Computed values

amorphous InGaZnO4 of low density (4.75 g/cm³), O atom (bonded to 1 In, 1 Ga and 1 Zn; 3.27 Å from the defect) at interstitial H (charge -1; as a hydroxyl; nearest metals Zn at 2.5 Å, In at 2.7 Å, In at 2.7 Å, Ga at 2.9 Å and Ga at 3.6 Å) by r²SCAN (remark: such values missed their lab check; a learned potential made the glass; it may ionize in a larger cell; metals trap two of the electrons, and in HSE06 such forms are almost never as stable as charge +1) -> ¹⁷O quadrupolar coupling constant C_Q -3.93 MHz, quadrupole asymmetry parameter η 0.26